compound	space group	method	computed minimum direct energy gap [eV]
YAlB2O6	R-3	HSE06 hybrid DFT	7.529